DFT results

[DFT-r2SCAN] VPS3 in Cmc2_1: formation energy per atom = -0.8 eV atom⁻¹
[r2SCAN+rVV10] Os2La2I in P6_3/mmc: V/N = 29 Å^3/atom
[DFT-PBE] Zr6LaS8 in R-3: V/N = 23 Å^3/atom
[r2SCAN+rVV10] PtCs2 in Pnma: V/N = 38 Å^3/atom